At the r2SCAN level, hexagonal Pt1 Sn1 Tb1 (P-62m, hexagonal) shows an incompressibility of 120 GPa. According to r2SCAN, orthorhombic Au5 Pd6 Zr1(132) surface (Cmmm, orthorhombic) has a γ$_{surf}$ of 1.32 J m⁻². According to r2SCAN, the (101) surface of Ti2MoC2 (C2/m) has a WF of 4.22 eV. According to r2SCAN+rVV10, Ta2Te (P-3m1) (no spin) has a mean atomic volume of 22.1 Å3/atom. At the r2SCAN level, tetragonal strontium magnesium tungstate shows a magnetic moment of 0.00 Bohr magnetons per atom. At the r2SCAN+rVV10 level, tetragonal Ge3 Pb1(111) surface (P-4m2, tetragonal) shows a γ$_{surf}$ of 0.78 J m⁻². At the r2SCAN+rVV10 level, hexagonal cobalt(II) telluride(20-21) surface (P6$_{3}$/mmc, hexagonal) shows a γ$_{surf}$ of 0.79 J m⁻². At the r2SCAN level, cubic Au1 Nb6 Ta1(210) surface (Pm-3, cubic) shows a γ$_{surf}$ of 2.44 J m⁻².